Simulation summary

Within r2SCAN+rVV10, orthorhombic Cs2CuO2 [Ibam] is found to have a formation energy from the elements of -1.06 eV atom⁻¹.
Within DFT-r2SCAN, rhombohedral Cu2Eu3NP2 [R-3m] is found to have a magnetization M of 2.52 μB/atom.
monoclinic CoF6Mn2 [P2/m] was studied in r2SCAN+U, where its largest atom-resolved magnetic moment equals 4.29 Bohr magnetons, its μ_0M equals 0.72 T and its E(lowest non-FM order) − E(FM) equals -14.5 meV per magnetic atom.
orthorhombic F5RbSi [Pna21] was studied in PBE0, where its calculated minimum direct energy gap equals 10.30 eV, its density equals 3.24 g/cc and its energy relative to the most stable decomposition products equals 19 meV/atom.
tetragonal GeO4RbTl [I-4] was studied in DFT-HSE06, where its calculated band gap equals 3.28 eV.
Pt5HgAs [P4/mmm] was studied in DFT-r2SCAN, where its density equals 17.93 g/cc, its energy relative to the most stable decomposition products equals 23 meV/atom, its cohesive energy E_c equals 4.67 eV atom⁻¹ and its DOS at the Fermi level equals 0.39 per eV per atom.
orthorhombic BeC2CaO6 [C2221] was studied in DFT-HSE06, where its calculated minimum direct energy gap equals 7.33 eV.
Within r2SCAN+U fit to orders, perovskite YTiO3 [Pnma] (transition: Curie) is found to have a Curie-Weiss temperature from energy mapping of 76 K, a spin-wave bandwidth from exchange constants fitted to magnetic orderings of 75 meV and a magnon stiffness by total-energy mapping analysis of 100 meV Å². As measured, it has a Curie-Weiss temperature of 33 K (magnetic susceptibility).
Within DFT-r2SCAN, tetragonal CEu2F2N2 [I4/mmm] is found to have a density of 6.08 g/cc, an energy relative to the most stable decomposition products of 33 meV/atom, a cohesive energy E_c of 5.58 eV atom⁻¹ and a DOS at the Fermi level of 0.24 per eV per atom.
trigonal F6GeK2 was studied in DFT-HSE06, where its formation energy from the elements equals -2.87 eV atom⁻¹. When it is measured, the formation enthalpy is -2603 kJ/mol (298 K).
rhombohedral ClZr [R-3m] was studied in r2SCAN+D4, where its formation energy from the elements equals -1.58 eV atom⁻¹. Experiment gives ClZr (R-3m) a formation enthalpy of -63 kcal/mol (single crystal, 298.15 K).
Within DFT-r2SCAN, hexagonal FeLaNi4 [P6/mmm] is found to have a formation energy from the elements of -0.19 eV atom⁻¹. Experiment gives FeLaNi4 (CaCu5 type, P6/mmm) a formation enthalpy of -129.7 kJ/mol (298 K, calorimetry).
Within DFT-r2SCAN, tetragonal CaCl2O8 [I-4] is found to have a calculated minimum direct energy gap of 6.68 eV.
Within PBEsol+U+V (U and V by linear response), trigonal Fe2O6Ti [P312] (element: Fe) is found to have a largest atomic magnetic moment from PBEsol+U+V of 3.95 Bohr magnetons.
tetragonal LiP2Ru2Zn [P4mm] was studied in a learned potential, which relaxed it where DFT didn't, where its relaxed volume (MLIP only) equals 14.59 Å³ per atom, its MLIP formation energy of the MLIP-relaxed structure equals -0.544 eV atom⁻¹ and its MLIP hull distance at the MLIP-optimized geometry equals 28 meV/atom.
rhombohedral Fe2MnNi3O8 [R-3m] was studied in r2SCAN+U, where its average volume per atom equals 10.2 Å³ per atom.